Calculated properties

compound, symmetry, method, remark, mean electron mass [electron masses]
HfSn2GeO8, P2/m, PBEsol, -, 0.25
CuBiO2, C2/m, r2SCAN, -, 0.38
In4AlP4Sb, "Imm2, no. 44", r2SCAN+rVV10, -, 0.09
TiMnSn2O8, "Immm, no. 71", rVV10+U, doubtful: the gap is so narrow that the bands may be inverted, 0.36
NaPt2Te3, R-3m, r2SCAN, -, 0.26
InGa5Sb6, "Pmm2, no. 25", r2SCAN, doubtful: the gap is so narrow that the bands may be inverted, 0.02
VCr3Se5S, "P1, no. 1", r2SCAN, doubtful: the gap is so narrow that the bands may be inverted, 1.87
kesterite CZGeSe, -, HSE06, -, 0.12
KRbCrH5, "Pmmm, no. 47", r2SCAN, not the ground state; doubtful, 0.77
Ga2ZnSnN4, Pm, r2SCAN, -, 0.11
Mg2HgZn2Te5, R3m, r2SCAN, -, 0.11
CsPdO6I, "P312, no. 149", PBEsol, -, 1.77
Ba2AuO2F, "R-3m, no. 166", PBEsol, doubtful: two programs disagree under PBEsol, 0.73
Li3CoO4, "Cmmm, no. 65", HSE06, not the ground state; doubtful, 1.23
CaO3, "Aea2, no. 41", PBEsol, -, 1.41
RbK3Na4S4, "I4mm, no. 107", PBEsol, -, 0.29
MgCu2SiS3Se, Cm, PBEsol, -, 0.21
BSiPN4, "R3, no. 146", PBEsol+D3, -, 1.50
RbK2I3, "P-3m1, no. 164", PBEsol, -, 0.32
SnPb5O8, P-1, r2SCAN+rVV10, -, 0.90
BaSrCl4, "R-3m, no. 166", HSE06, -, 0.39
ScAlN2, "R-3m, no. 166", LDA, -, 0.33
BaSr3I4Br4, "Pm, no. 6", r2SCAN+D3(BJ), -, 0.50
LiMgAgTe2, I-4m2, LDA, -, 0.13